Compound; Symmetry; System; Functional; Remark; Result
MgCdZnS₃; P6₃mc; -; N12-SX; -; theoretical Eg 3.04 eV
NbMnFe; Imma; -; rMS-RPBEl; -; density of states N(E) averaged over approximately EF ± 0.2 eV 1.193 states/eV per atom
WZrSi2; P21/m; -; r²SCAN; -; "mass density 8.705 g/cm³; mean NN distance 2.563 Å; unit-cell parameter a 5.031 Å; length of lattice vector b 4.089 Å; lattice parameter c 6.157 Å; conventional unit-cell parameter β 93.81 degrees"
SrCaPb₂TeSe₃; Pm; -; PBEsol; -; "isotropic aggregate VS 2.046 km s⁻¹; θD from elastic constants 218.9 K"
Al₈As₇N; F4̄3m; -; PET-OMat-S (machine-learned potential); -; atomic volume 21.5 Å3/atom
SrNi₂Si; R3̄m; -; PET-OMat-S (machine-learned potential); -; "G_VRH 32.39 GPa; Hill Young's modulus EH 85.03 GPa; elastic tensor component C11 175.9 GPa; elastic tensor component C12 71.83 GPa; elastic tensor component C13 26.44 GPa; elastic tensor component C33 111.8 GPa"
SrW₂O₆; C2/m; -0.5% biaxial strain in the (001) plane; HISS+SOC; -; theoretical Eg 3.07 eV
Ba₃P₂O₂Se₆; P3̄m1; -1.5% biaxial strain in the (0001) plane; r²SCAN; without LO-TO splitting; ω_max(Γ) 1078 cm-1